DFT results

Calculations on the reaction Al-N + H2S → Al-SH + H-N of one molecule with one Al-N bond in AlN (amorphous) (at a 1.9 Å Al–N bond taken as representative, attacked Al coordinated to 4 N, leaving N to 4 Al at angles of 112°, 116° and 121° to the bond, FS) with r2SCAN+rVV10 (remark: a learned potential made the glass; other bonds change too; the molecule falls apart with no barrier; the attacked bond doesn't fully break) yield a q_Bader(attacked Al) of 2.43 e, a net Bader charge on the departing N of -2.02 e, a Bader charge on the S atom of the molecule of -0.78 e and a net Bader charge on the transferring H of 0.37 e.